Computed values

According to DFT-r2SCAN, PNSe (P32) (remark: doubtful) has an electron band mass of 0.97 mₑ.
At the PET-OMAD-S (machine-learned potential) level, the scandium silver selenide ScAgSe2 (#113) shows a V/N of 21 Å³ per atom.
According to WC, Sn4Ge7Si (#156) has a D(E) averaged from about 0.4 eV below to about 0.4 eV above E_F of 0.151 states/eV per atom.
According to DFT (LDA), the tantalum tungsten molybdenum silicide TaWMo2Si8 (#47) (remark: doubtful: it includes the strain energy of another functional's geometry) has a formation enthalpy of -0.5 eV/atom.
According to rMS-RPBEl, Zr6C2N (P-31m) has a V/N of 17 Å³ per atom.
At the DFT-r2SCAN level, RbLaSnBr6 (P312) (-1% biaxial strain in the (11-20) plane) shows a relative permittivity ε_r (electronic contribution, averaged over directions) of 3.214 and a directionally averaged long-wavelength refractive index of 1.793.
At the MACE-MPA-0 (machine-learned potential) level, the scandium hafnium indium carbide Sc2HfInC (#123) (+1.5% uniaxial strain parallel to [110]) (remark: without LO-TO splitting) shows a highest optical phonon frequency at Γ of 369 cm⁻¹.
According to DFT-PBEsol, the scandium aluminum nitride Sc3AlN4 (#221) (biaxially strained by +4.5% in the (001) plane) has a strain energy per atom of 52.18 meV per atom and an average in-plane normal stress (+ tensile, − compressive) of 16.00 GPa.
At the PET-OMat-S (machine-learned potential) level, the gallium aluminum phosphide Ga2AlP3 (#119) (biaxially strained by +2% in the (001) plane) shows a strain energy per atom of 6.425 meV per atom and an average in-plane normal stress (+ tensile, − compressive) of 2.406 GPa.
At the DFT-r2SCAN level, the lanthanum copper gold germanide La4Cu2AuGe (#25) shows a formation enthalpy of -0.5 eV/atom.
At the PBEsol+DMFT level, the yttrium titanium germanide YTi2Ge2 (#139) shows a maximum dynamically screened moment of a d shell in the paramagnetic state of 0.371 Bohr magnetons, a largest unscreened (instantaneous) d-shell local moment of 1.670 Bohr magnetons and a quasiparticle mass enhancement of 1.342.
According to DFT-HSE06, Zn3AsBr2Cl (#6) (remark: doubtful: it includes the strain energy of another functional's geometry) has an enthalpy of mixing ΔH_mix from the Pm end members Zn3AsCl3 and Zn3AsBr3 of -4.808 meV per atom.
According to DFT (LDA), SbScSeSTe (#8) (remark: doubtful: it includes the strain energy of another functional's geometry) has an enthalpy of mixing ΔH_mix from the Cm end members SbScSe2Te and SbScS2Te of 10.98 meV per atom.
According to DFT-r2SCAN, MgAu2GeS2Se2 (C2) has a directional harmonic mean hole mass ⟨1/m_h*⟩⁻¹ of 0.409 mₑ.
At the DFT-PBEsol level, monoclinic aluminum orthoniobate (#12) shows a VRH shear modulus G of 78.30 GPa, an aggregate Young's modulus Y (VRH) of 206.1 GPa, a ν (Hill average) of 0.316, a v_L (polycrystal) of 8.197 km s⁻¹ and a transverse elastic wave velocity in the polycrystal of 4.251 km s⁻¹.
At the DFT-HSE06 level, the magnesium tungsten sulfide MgWS4 (#13) (biaxially strained by -3% in the (100) plane) shows a V/N of 20 Å³ per atom.